Crystal	Space group	Theory	Remark	E_mix (ref. KTaO₃ and LiTaO₃, both Pm3̄m) [meV atom⁻¹]
cubic KLiTa₂O₆	Fm3̄m	RPA@r2SCAN	doubtful: the cell and its end members may not have kept one structure	-1.566